Simulation summary

| Compound | System | Theory | Remark | NQCC C_Q for ¹⁷O [MHz] | η (EFG) |
|---|---|---|---|---|---|
| amorphous InGaZnO4 | O atom (bonded to 1 In and 3 Zn; 3.07 Å from the defect) at an O vacancy holding one H (charge +1; as H on metal; the missing O was bonded to 1 In, 1 Ga and 2 Zn; nearest metals Zn at 2.1 Å, Ga at 2.1 Å, In at 2.1 Å, Zn at 2.3 Å and Zn at 3.3 Å) | r2SCAN meta-GGA | such values missed their lab check; a learned potential made the glass | 3.03 | 0.17 |